Calculations on a neutral Y-on-La antisite defect in La3Y3ScSe8 (R-3m, #166) (simulation box of 30 atoms) with HSE06 hybrid DFT yield a near-Fermi-level density of states (DOS, window half-width ≈ 0.4 eV) of 0.411 states/eV per atom.
Calculations on a substitutional Au impurity at the Ni site in ScNi2Al3 (P63/mmc, #194) (site fraction 1/16) with DFT-LDA yield a near-Fermi-level density of states (DOS, window half-width ≈ 0.4 eV) of 0.447 states/eV per atom.